| Compound | Space group | Theory | Remark | Formation energy from the elements [eV atom⁻¹] |
|---|---|---|---|---|
| Al2MgSe4 | R-3m | r2SCAN+rVV10 | doubtful: it includes the strain energy of another functional's geometry | -1.13 |
| Mg3Cd3S2Te4 | Pm | DFT-PBEsol | - | -0.69 |
| Ti2NbSiC4 | P3m1 | SCAN | doubtful: it includes the strain energy of another functional's geometry | -0.19 |
| Si4CN3 | Cmmm | revTPSS | doubtful: it includes the strain energy of another functional's geometry | 0.23 |
| RhRbS2 | R3m | DFT-r2SCAN | - | -0.92 |
| Hf3MoSc3N8 | R-3m | MACE-MPA-0 (machine-learned potential) | - | -1.63 |
| CdAg3KC6N6 | P312 | DFT (LDA) | doubtful: it includes the strain energy of another functional's geometry | 0.31 |
| GaCo4Hf3 | P4/mmm | PET-OMat-S (machine-learned potential) | - | -0.39 |